Hf3SnSe7Te in P3m1 | r²SCAN (remark: doubtful: it includes the strain energy of another functional's geometry) | enthalpy of formation -1.22 eV atom⁻¹
Mg4AlSe5 in I4/mmm | HSE (remark: doubtful: it includes the strain energy of another functional's geometry) | enthalpy of formation -1.21 eV atom⁻¹